Computed values

Formula & Symmetry & Case & Method & Remark & log10 of the vacancy-to-host-atom ratio at which half of the fluorine is trapped at 100 °C & log10 of the vacancy-to-host-atom ratio at which half of the fluorine is trapped at 400 °C & log10 of the vacancy-to-host-atom ratio at which half of the fluorine is trapped at 800 °C \\
\hline
TiB2 & P6/mmm, #191 & V_B–F complex & PBEsol on rescaled r2SCAN geometries & not checked against measurements & -47.2 & -26.3 & -16.6 \\